Computed values

Within PBE+D3(BJ), ordered ReS₁.₂₅Se₀.₇₅ in #6 is found to have a volume of 18.3 Å³/atom.